Simulation summary

Within DD-RSH-CAM, a rhodium-on-zinc substitution (Rh_Zn) in zinc-blende ZnS (F-43m) is found to have a distance from the Rh atom to its nearest neighbour, S (charge -1) of 2.36 Å and a displacement of the Rh atom from the lattice site (charge -1) of 0.30 Å.